DFT results

cubic CoGeIrSc [#216] (at 15 GPa) was studied in LAK, where its DOS within ~0.2 eV of E<sub>F</sub> equals 0.264 states/eV per atom, its average v<sub>F</sub> equals 5.481 10⁵ m/s, its spin polarization P close to the Fermi level equals 87.76 % and its highest spin magnetic moment among all atomic sites equals 1.323 μB.
monoclinic Ni<sub>4</sub>Sc<sub>3</sub>Zn<sub>2</sub> [#12] (on the lattice of Sc3Pd4Zn2) was studied in HISS+SOC, where its DOS within ~0.2 eV of E<sub>F</sub> equals 0.421 states/eV per atom.
monoclinic NbS<sub>6</sub>Sn<sub>2</sub> [#12] (+3% uniaxial strain along [001]) was studied in r2SCAN+rVV10, where its DOS within ~0.2 eV of E<sub>F</sub> equals 0.194 states/eV per atom.
Within vdW-DF2, tetragonal Nb<sub>3</sub>Te<sub>2</sub> [#139] (-0.75% uniaxial strain along [110]) is found to have a DOS within ~0.2 eV of E<sub>F</sub> of 0.483 states/eV per atom.
orthorhombic AuHfNi<sub>2</sub>Zr [#65] (-1% biaxial strain in the (001) plane) was studied in r²SCAN (remark: doubtful), where its DOS within ~0.2 eV of E<sub>F</sub> equals 0.575 states/eV per atom.
Within r²SCAN, trigonal CoCuNi [#156] is found to have a DOS within ~0.2 eV of E<sub>F</sub> of 0.903 states/eV per atom, an average v<sub>F</sub> of 3.488 10⁵ m/s, a spin polarization P close to the Fermi level of -68.42 %, a highest spin magnetic moment among all atomic sites of 1.942 μB and a ΔE (vs. P4/nmm phase) of 50.38 meV atom⁻¹.
Within vdW-DF2, Hf2PdNi3Al2 [P3m1] (-1.5% uniaxial strain along [11-20], other dimensions held) is found to have a DOS within ~0.2 eV of E<sub>F</sub> of 0.605 states/eV per atom.
Within LAK, tetragonal BNi<sub>4</sub>Si [#123] is found to have a DOS within ~0.2 eV of E<sub>F</sub> of 0.291 states/eV per atom.